Calculated properties

Crystal	Space group	System	experiment	Method	Result
SnGeO₃	R3̄, No. 148	two-dimensional crystal, 1-layer	-	r2SCAN+rVV10	electron effective mass 0.92 m_e
Au2AgAlTe4	I-42m	Mn substituting for Au, 1 in 8	-	SevenNet-l3i5 (machine-learned potential)	ΔE_sub -0.4 eV
TiIn2	Cmmm	-	-	BEEF-vdW	average DOS within approximately ±0.2 eV of the Fermi level 0.533 states/eV per atom
Ga2AsSb	Cm	Cd substituting for Ga (site 8 of 8), 1 in 24	undoped GaAs0.5Sb0.5 (alloy, F-43m): band gap = 0.81 eV	HSE06 hybrid DFT	computed largest energy gap near the Fermi level 0.428 eV; computed HOMO-LUMO gap 0.000 eV
TaW₄Mo₄	I4/mmm, No. 139	-	-	r2SCAN meta-GGA	volume per atom 16 Å³ per atom
Ta₃B₂	P4/mbm, No. 127	Ga_B, 25% Ga doping	-	r2SCAN meta-GGA	a-axis lattice constant 6.392 Å; c 3.311 Å; mean distance between the dopant and the closest atom 2.169 Å; change in average atomic volume 7.654 %
BaZrN₂(1 0 0)	P4/nmm, No. 129	slab thickness = 6.2 Å	-	DFT (PBEsol)	conduction band minimum below the vacuum level 1.5 eV
TaVMo	P4/nmm, No. 129	-	-	MACE-MPA-0 (machine-learned potential)	heat of formation -0.1 eV per atom